Computed values

According to PBEsol ΔSCF on r²SCAN+rVV10 geometries, a C atom (bonded to 2 H, N and C; C-N 1.50 Å, C-C 1.52 Å) of intact adsorbed Hf(NEtMe)4 on amorphous SiO2 with 4.1 OH per nm² (coverage 0.69 per nm²) (remark: its lab check passed, but had no case like this; one small patch, and a learned potential made the glass; the surface is metastable, as it has a lower form; at best metastable, as a reacted form is lower) has a C 1s BE (vs. E_vac of the adsorbate-free surface, one-point calibration to experiment) of 291.42 eV.